F⁻ attack on a Ge(OGeH3)2(OH)-OGeH3 cluster representing GeO2 with Ge–O bond rupture in aqueous medium, 3 further explicit waters, etchant at 1 mol/L, associative path by LC-ωPBE-D3(BJ)/SMD//B3LYP-D4 (remark: this method missed its lab check) -> reactant-complex free energy at 25 °C, referenced to the free reactants 29.5 kJ/mol, activation free energy from the separated reactants to the first transition state (Ge–F bond formation) at 25 °C 41.4 kJ/mol, ΔG of the first intermediate (adduct) vs. separated reactants at 25 °C 31.6 kJ/mol, Gibbs free energy change from the isolated reactants to the second transition state (involving 2 H transfers) at 25 °C 81.8 kJ/mol, ΔG of the second intermediate vs. separated reactants (adduct, 25 °C) 83.0 kJ/mol, Gibbs energy ΔG at 25 °C of the third intermediate (an adduct) referenced to infinitely separated reactants 85.1 kJ/mol